When an O atom (bonded to 2 In, 1 Ga and 1 Zn; 3.52 Å from the defect) at an O vacancy (charge +2; the missing O was bonded to 3 Ga; nearest metals Ga at 2.4 Å, Ga at 2.8 Å, Ga at 2.9 Å, Ga at 3.2 Å and Ga at 3.3 Å) in a-InGaZnO (In:Ga:Zn = 1:4:1) is calculated with r2SCAN (remark: such values missed their lab check; a learned potential made the glass; includes a lasting rearrangement of the glass), the nuclear quadrupole coupling constant C_Q of ¹⁷O is 2.51 MHz and the quadrupolar asymmetry parameter ηQ is 0.40.
We ran DD-PBE0 on HSE06 geometries on a Te dopant on a P site adjacent to a vacancy on the Ga sublattice in zinc-blende GaP (F-43m) (charge -1, spin 1/2, about Cs symmetry, nucleus: P with 3 Ga at 2.35 Å, with the most spin) and found that its N↑ − N↓ in the atom's Voronoi cell is 0.562 electrons.
When a N dopant on an O site in bixbyite In2O3 (Ia-3) (defects of charge -1 at 1 × 10²⁰ cm⁻³, no scattering by free electrons or holes) is calculated with HSE06 (partly with r2SCAN force constants) + T-matrix and Boltzmann transport (remark: the same calculation in r2SCAN missed its lab check on dopants that give free carriers; the defect's scattering is probably a little low), the 200 K lattice thermal conductivity is 21.4 W/m·K, the 400 K lattice thermal conductivity is 9.13 W/m·K and the 600 K lattice thermal conductivity is 6.12 W/m·K.
We ran ωB97X-D3(BJ) on the reactant complex of the gas-phase protolysis MoH2(EtCp)2 + HCl → MoH2(EtCp)Cl + EtCpH (singlet; EtCpH: 1-ethylcyclopentadiene) and found that its H–C distance (bond formed in the reaction) is 2.76 Å and its Mayer bond order of the H–C bond formed in the reaction is 0.00.